Calculated properties

We ran LAK + Boltzmann transport with a constant mean free path on Zr2Rh (I4/mcm) (r2SCAN structure) (remark: the same calculation in r2SCAN missed its lab check; the lattice has imaginary phonons at 295 K in one or more functionals) and found that its 295 K ordinary Hall coeff. (low field, B along a, − for electrons, + for holes) is 1.33 ×10⁻¹⁰ m³/C, its ordinary Hall resistivity per unit field ρ_H/B at 295 K for weak B along c (negative for electron-like conduction) is -0.418 ×10⁻¹⁰ m³/C and its ordinary R_H at 295 K (low-field limit, directional average, negative if electron-like) is 0.749 ×10⁻¹⁰ m³/C.
We ran r2SCAN + spin-orbit coupling + Boltzmann transport with a constant relaxation time on Rh8Sr3B6 (Fmmm) (relaxed using the r2SCAN functional, a the shortest axis and c the longest) (remark: the same calculation in r2SCAN missed its lab check on Hall coefficients for a constant mean free path) and found that its 295 K ordinary Hall coeff. (low field, B along a, − for electrons, + for holes) is 5.80 ×10⁻¹⁰ m³/C, its ordinary low-field Hall coefficient R_H for B ∥ b at 295 K (negative for electrons) is 2.51 ×10⁻¹⁰ m³/C, its ordinary Hall resistivity per unit field ρ_H/B at 295 K for weak B along c (negative for electron-like conduction) is 5.79 ×10⁻¹⁰ m³/C and its ordinary R_H at 295 K (low-field limit, directional average, negative if electron-like) is 4.70 ×10⁻¹⁰ m³/C.
We ran r2SCAN + spin-orbit coupling + Boltzmann transport with a constant relaxation time on La2Pd2Pb (P4/mbm) (r2SCAN structure) (remark: the same calculation in r2SCAN missed its lab check on Hall coefficients for a constant mean free path; the mean Hall coefficient's sign depends on the scattering that is assumed) and found that its 295 K ordinary Hall coeff. (low field, B along a, − for electrons, + for holes) is 1.73 ×10⁻¹⁰ m³/C, its ordinary Hall resistivity per unit field ρ_H/B at 295 K for weak B along c (negative for electron-like conduction) is -1.10 ×10⁻¹⁰ m³/C and its ordinary R_H at 295 K (low-field limit, directional average, negative if electron-like) is 0.789 ×10⁻¹⁰ m³/C.
When PbAgLu (P-62m) (r2SCAN lattice parameters and atomic positions) is calculated with HSE06 + Boltzmann transport with a constant mean free path (remark: the same calculation in r2SCAN missed its lab check; so anisotropic that a polycrystal's value can lie far from the mean), the 295 K ordinary Hall coeff. (low field, B along a, − for electrons, + for holes) is -42.7 ×10⁻¹⁰ m³/C, the ordinary Hall resistivity per unit field ρ_H/B at 295 K for weak B along c (negative for electron-like conduction) is 91.1 ×10⁻¹⁰ m³/C and the ordinary R_H at 295 K (low-field limit, directional average, negative if electron-like) is 1.92 ×10⁻¹⁰ m³/C.
When Ga5Zr3 (Cmcm) (r2SCAN-relaxed structure, b < a < c) is calculated with LAK + Boltzmann transport with a constant mean free path (remark: the same calculation in r2SCAN missed its lab check), the 295 K ordinary Hall coeff. (low field, B along a, − for electrons, + for holes) is 8.97 ×10⁻¹⁰ m³/C, the ordinary low-field Hall coefficient R_H for B ∥ b at 295 K (negative for electrons) is 4.92 ×10⁻¹⁰ m³/C, the ordinary Hall resistivity per unit field ρ_H/B at 295 K for weak B along c (negative for electron-like conduction) is 4.87 ×10⁻¹⁰ m³/C and the ordinary R_H at 295 K (low-field limit, directional average, negative if electron-like) is 6.25 ×10⁻¹⁰ m³/C.
When Pd2BaP4 (I4/mmm) (r2SCAN lattice parameters and atomic positions) is calculated with HSE06 + Boltzmann transport with a constant mean free path (remark: the same calculation in r2SCAN missed its lab check), the 295 K ordinary Hall coeff. (low field, B along a, − for electrons, + for holes) is 14.7 ×10⁻¹⁰ m³/C, the ordinary Hall resistivity per unit field ρ_H/B at 295 K for weak B along c (negative for electron-like conduction) is 34.5 ×10⁻¹⁰ m³/C and the ordinary R_H at 295 K (low-field limit, directional average, negative if electron-like) is 21.3 ×10⁻¹⁰ m³/C.
When anti-ThCr2Si2-type BiLa2O2 (r2SCAN lattice parameters and atomic positions) is calculated with r2SCAN + Boltzmann transport with a constant mean free path (remark: this method missed its lab check; so anisotropic that a polycrystal's value can lie far from the mean; numerically unsure, as it hardly conducts in one direction), the 295 K ordinary Hall coeff. (low field, B along a, − for electrons, + for holes) is 6.78 ×10⁻¹⁰ m³/C, the ordinary Hall resistivity per unit field ρ_H/B at 295 K for weak B along c (negative for electron-like conduction) is -0.007 ×10⁻¹⁰ m³/C and the ordinary R_H at 295 K (low-field limit, directional average, negative if electron-like) is 4.52 ×10⁻¹⁰ m³/C.
When Ti3AlC2 (P63/mmc) (r2SCAN structure) is calculated with LAK + Boltzmann transport with a constant relaxation time (remark: the same calculation in r2SCAN missed its lab check on Hall coefficients for a constant mean free path; so anisotropic that a polycrystal's value can lie far from the mean), the 295 K ordinary Hall coeff. (low field, B along a, − for electrons, + for holes) is 1.97 ×10⁻¹⁰ m³/C, the ordinary Hall resistivity per unit field ρ_H/B at 295 K for weak B along c (negative for electron-like conduction) is 0.702 ×10⁻¹⁰ m³/C and the ordinary R_H at 295 K (low-field limit, directional average, negative if electron-like) is 1.55 ×10⁻¹⁰ m³/C.
We ran r2SCAN + spin-orbit coupling + Boltzmann transport with a constant mean free path on SrMg (Pm-3m) (r2SCAN structure) (remark: the same calculation in r2SCAN missed its lab check) and found that its normal Hall coefficient at 295 K (low field, negative for n-type conduction) is 1.06 ×10⁻¹⁰ m³/C.
We ran HSE06 + Boltzmann transport with a constant mean free path on Ni5LaP3 (Cmcm) (r2SCAN-optimized geometry with lattice parameters a < c < b) (remark: the same calculation in r2SCAN missed its lab check) and found that its 295 K ordinary Hall coeff. (low field, B along a, − for electrons, + for holes) is 1.71 ×10⁻¹⁰ m³/C, its ordinary low-field Hall coefficient R_H for B ∥ b at 295 K (negative for electrons) is 1.49 ×10⁻¹⁰ m³/C, its ordinary Hall resistivity per unit field ρ_H/B at 295 K for weak B along c (negative for electron-like conduction) is 2.16 ×10⁻¹⁰ m³/C and its ordinary R_H at 295 K (low-field limit, directional average, negative if electron-like) is 1.78 ×10⁻¹⁰ m³/C.
When Nb5Te4 (I4/m) (r2SCAN structure) is calculated with r2SCAN + spin-orbit coupling + Boltzmann transport with a constant mean free path (remark: the same calculation in r2SCAN missed its lab check; the mean Hall coefficient's sign depends on the scattering that is assumed), the 295 K ordinary Hall coeff. (low field, B along a, − for electrons, + for holes) is 0.551 ×10⁻¹⁰ m³/C, the ordinary Hall resistivity per unit field ρ_H/B at 295 K for weak B along c (negative for electron-like conduction) is 0.312 ×10⁻¹⁰ m³/C and the ordinary R_H at 295 K (low-field limit, directional average, negative if electron-like) is 0.471 ×10⁻¹⁰ m³/C.
When Cd2PtBa (Cmcm) (r2SCAN-optimized geometry with lattice parameters a < c < b) is calculated with HSE06 + Boltzmann transport with a constant relaxation time (remark: the same calculation in r2SCAN missed its lab check on Hall coefficients for a constant mean free path; a component's sign depends on the scattering that is assumed; so anisotropic that a polycrystal's value can lie far from the mean), the 295 K ordinary Hall coeff. (low field, B along a, − for electrons, + for holes) is 3.06 ×10⁻¹⁰ m³/C, the ordinary low-field Hall coefficient R_H for B ∥ b at 295 K (negative for electrons) is 3.18 ×10⁻¹⁰ m³/C, the ordinary Hall resistivity per unit field ρ_H/B at 295 K for weak B along c (negative for electron-like conduction) is -0.217 ×10⁻¹⁰ m³/C and the ordinary R_H at 295 K (low-field limit, directional average, negative if electron-like) is 2.01 ×10⁻¹⁰ m³/C.
When Rh3CaB2 (P6/mmm) (r2SCAN lattice parameters and atomic positions) is calculated with LAK + Boltzmann transport with a constant relaxation time (remark: the same calculation in r2SCAN missed its lab check on Hall coefficients for a constant mean free path; a component's sign depends on the scattering that is assumed), the 295 K ordinary Hall coeff. (low field, B along a, − for electrons, + for holes) is 4.07 ×10⁻¹⁰ m³/C, the ordinary Hall resistivity per unit field ρ_H/B at 295 K for weak B along c (negative for electron-like conduction) is 4.18 ×10⁻¹⁰ m³/C and the ordinary R_H at 295 K (low-field limit, directional average, negative if electron-like) is 4.11 ×10⁻¹⁰ m³/C.
We ran PBEsol + Boltzmann transport with a constant mean free path on GaCu2Ca2 (Immm) (relaxed using the r2SCAN functional, a the shortest axis and c the longest) (remark: the same calculation in r2SCAN missed its lab check; the mean Hall coefficient's sign depends on the scattering that is assumed; so anisotropic that a polycrystal's value can lie far from the mean) and found that its 295 K ordinary Hall coeff. (low field, B along a, − for electrons, + for holes) is -3.09 ×10⁻¹⁰ m³/C, its ordinary low-field Hall coefficient R_H for B ∥ b at 295 K (negative for electrons) is 3.08 ×10⁻¹⁰ m³/C, its ordinary Hall resistivity per unit field ρ_H/B at 295 K for weak B along c (negative for electron-like conduction) is 3.17 ×10⁻¹⁰ m³/C and its ordinary R_H at 295 K (low-field limit, directional average, negative if electron-like) is 1.06 ×10⁻¹⁰ m³/C.
When PbMgCa (Pnma) (r2SCAN-relaxed structure, b < a < c) is calculated with PBEsol + Boltzmann transport with a constant relaxation time (remark: the same calculation in r2SCAN missed its lab check on Hall coefficients for a constant mean free path; its Fermi surface is small, so slight doping could change this greatly), the 295 K ordinary Hall coeff. (low field, B along a, − for electrons, + for holes) is 22.5 ×10⁻¹⁰ m³/C, the ordinary low-field Hall coefficient R_H for B ∥ b at 295 K (negative for electrons) is 43.2 ×10⁻¹⁰ m³/C, the ordinary Hall resistivity per unit field ρ_H/B at 295 K for weak B along c (negative for electron-like conduction) is 105 ×10⁻¹⁰ m³/C and the ordinary R_H at 295 K (low-field limit, directional average, negative if electron-like) is 56.9 ×10⁻¹⁰ m³/C.
When Zn7Ru9Sb8 (Fm-3m) (r2SCAN lattice parameters and atomic positions) is calculated with r2SCAN + Boltzmann transport with a constant relaxation time (remark: this method missed its lab check on Hall coefficients for a constant mean free path; the mean Hall coefficient's sign depends on the scattering that is assumed), the normal Hall coefficient at 295 K (low field, negative for n-type conduction) is -1.17 ×10⁻¹⁰ m³/C.